TlSr4Al2O9 in I4/mmm by r²SCAN -> abs. cross section per particle volume (small sphere in water, 400–700 nm) 3.9 μm²/μm³, abs. cross section per particle volume (small sphere in water, 700–1350 nm) 5.9 μm²/μm³
YNiSn<sub>2</sub> intermetallic in #71 by r²SCAN -> abs. cross section per particle volume (small sphere in water, 400–700 nm) 14 μm²/μm³, abs. cross section per particle volume (small sphere in water, 700–1350 nm) 5.6 μm²/μm³
HfTiCu<sub>3</sub> intermetallic in #129 by r²SCAN -> abs. cross section per particle volume (small sphere in water, 400–700 nm) 14 μm²/μm³, abs. cross section per particle volume (small sphere in water, 700–1350 nm) 4.5 μm²/μm³
PdGaAl intermetallic in #107 by r²SCAN -> abs. cross section per particle volume (small sphere in water, 400–700 nm) 14 μm²/μm³, abs. cross section per particle volume (small sphere in water, 700–1350 nm) 3.9 μm²/μm³
CaLa<sub>5</sub>In<sub>6</sub> intermetallic in #65 by r²SCAN -> abs. cross section per particle volume (small sphere in water, 400–700 nm) 18 μm²/μm³, abs. cross section per particle volume (small sphere in water, 700–1350 nm) 4.0 μm²/μm³
Ta<sub>4</sub>Zn<sub>5</sub> intermetallic in #139 by r²SCAN -> abs. cross section per particle volume (small sphere in water, 400–700 nm) 13 μm²/μm³, abs. cross section per particle volume (small sphere in water, 700–1350 nm) 4.8 μm²/μm³
CmRhIr in #74 by r²SCAN -> abs. cross section per particle volume (small sphere in water, 400–700 nm) 13 μm²/μm³, abs. cross section per particle volume (small sphere in water, 700–1350 nm) 2.9 μm²/μm³
ordered SrMg<sub>0.5</sub>Zn<sub>0.5</sub>Au in #72 by r²SCAN -> abs. cross section per particle volume (small sphere in water, 400–700 nm) 28 μm²/μm³, abs. cross section per particle volume (small sphere in water, 700–1350 nm) 6.1 μm²/μm³
YScIr<sub>2</sub> intermetallic in #123 by r²SCAN -> abs. cross section per particle volume (small sphere in water, 400–700 nm) 23 μm²/μm³, abs. cross section per particle volume (small sphere in water, 700–1350 nm) 4.1 μm²/μm³
BaIn6Sn2 in P4/mmm by r²SCAN -> abs. cross section per particle volume (small sphere in water, 400–700 nm) 9.6 μm²/μm³, abs. cross section per particle volume (small sphere in water, 700–1350 nm) 2.4 μm²/μm³
TiVB3 in Cmcm by r²SCAN -> abs. cross section per particle volume (small sphere in water, 400–700 nm) 13 μm²/μm³, abs. cross section per particle volume (small sphere in water, 700–1350 nm) 4.6 μm²/μm³
SrSn<sub>2</sub>Bi intermetallic in #123 by r2SCAN+rVV10 -> abs. cross section per particle volume (small sphere in water, 400–700 nm) 13 μm²/μm³, abs. cross section per particle volume (small sphere in water, 700–1350 nm) 2.2 μm²/μm³